amorphous InGaZnO4 (cooled at 3 K/ps), O atom (bonded to 2 Ga and 1 Zn; 2.48 Å from the defect) at an O vacancy holding one H (charge -1; as H on metal; the missing O was bonded to 3 Ga; nearest metals Ga at 1.9 Å, Ga at 2.4 Å, Ga at 2.5 Å, Ga at 2.7 Å and Zn at 3.4 Å) by LAK on r2SCAN geometries (remark: such values missed their lab check; a learned potential made the glass; it may ionize in a larger cell; metals trap two of the electrons, and in HSE06 such forms are almost never as stable as charge +1) -> C_Q(¹⁷O) 5.07 MHz